Computed values

compound & symmetry & system & functional & remark & result \\
\hline
nickel monosilicide (NiSi) & Pnma & Cr_Ni & DFT (r2SCAN) & not checked against measurements; it's magnetic in only some functionals & formation energy relative to that of Cr's most stable site (extreme Ni-rich limit, where a native defect costs no energy) 0.92 eV; formation energy relative to that of Cr's most stable site (extreme Si-rich limit, where a native defect costs no energy) 0.00 eV; formation energy relative to that of Cr's most stable site (chemical potentials midway between their two extremes) 0.00 eV \\
copper dialuminide (CuAl2) & I4/mcm & Cr_Cu & DFT (r2SCAN) & not checked against measurements; it's magnetic in only some functionals & formation energy relative to that of Cr's most stable site (extreme Cu-rich limit, where a native defect costs no energy) 1.00 eV; formation energy relative to that of Cr's most stable site (extreme Al-rich limit, where a native defect costs no energy) 0.00 eV; formation energy relative to that of Cr's most stable site (chemical potentials midway between their two extremes) 0.33 eV \\